1. monoclinic ordered Ti0.5Zr0.5WC2 [P2/m]: DFT-PBEsol formation energy -0.49 eV per atom
2. BaNiGe2 [Cmcm], on the lattice of CaNiGe2: DFT (r2SCAN) elastic Debye temperature 349.6 K
3. monoclinic TaYO4 [P21]: DFT (r2SCAN) energy relative to the P2/c structure 85.52 meV/atom
4. RbLiCuAs [P21/m], +3% biaxial strain in the (001) plane: SevenNet-l3i5 (machine-learned potential) volume 27.0 Å³ per atom